## tetragonal FeSrCO2 (P4/mmm), antiferromagnetic order between adjacent (001) planes
MS2 results
remark: doubtful: it includes the strain energy of another functional's geometry
energy relative to the ferromagnetic start: -6.32 meV per Fe atom

## tetragonal Bi2Fe2Rb (I4/mmm), spin polarization neglected
PW91 results
remark: doubtful: it includes the strain energy of another functional's geometry
energy relative to the ferromagnetic start: 478.4 meV per Fe atom

## hexagonal FeGe (P6/mmm), no spin
revTPSS results
remark: doubtful: it includes the strain energy of another functional's geometry
energy relative to the ferromagnetic start: 283.1 meV per Fe atom

## Pb2FeNbO6 (Pmm2), spins alternating (001) planes
r2SCAN meta-GGA results
remark: doubtful: it includes the strain energy of another functional's geometry
energy relative to the ferromagnetic start: -299.1 meV per Fe atom